At the r2SCAN+rVV10 level, a slab model of the monoclinic HfO₂ (100) surface (P21/c, free-standing, 6 cation layers) (with 1 × (3 O replaced by 2 N) on each face per 27 Å² cell) (remark: not checked against measurements) shows a surface stress component parallel to the 5.18 Å lattice vector (positive = tensile) of -3.90 N/m, a surface stress f⊥ (perpendicular to the 5.18 Å cell edge, positive for tension) of -2.46 N/m and an absolute off-diagonal component of the surface stress tensor, with one axis along the 5.18 Å cell edge of 0.24 N/m.